Task: estimate the HSE06 result for Ti-site Y in rutile (titanium dioxide) (charge 0, spin 1/2, about C1 symmetry, nucleus: O with 3 Ti at 2.11 to 2.17 Å, with the most spin).
Answer: principal component of A(¹⁷O) with the smallest absolute value 78.4 MHz, principal component of A(¹⁷O) with the second-largest magnitude 79.0 MHz, largest-magnitude principal value of the ¹⁷O hyperfine tensor -311 MHz and core correction A_1c to the ¹⁷O Fermi-contact hyperfine coupling 112 MHz

Task: estimate the HSE06 result for a complex of Zr-site Hf and O-site C in baddeleyite (zirconia) (charge +1, spin 1/2, on the O site with 3 Zr at a mean 2.09 Å, about C1 symmetry, nucleus: O with 3 Zr at 2.13 to 2.29 Å and 1 Hf at 2.14 Å, 2.68 Å from the atom with the most spin).
Answer: principal component of A(¹⁷O) with the smallest absolute value -4.23 MHz, principal component of A(¹⁷O) with the second-largest magnitude -4.39 MHz, largest-magnitude principal value of the ¹⁷O hyperfine tensor -10.3 MHz and core correction A_1c to the ¹⁷O Fermi-contact hyperfine coupling 1.34 MHz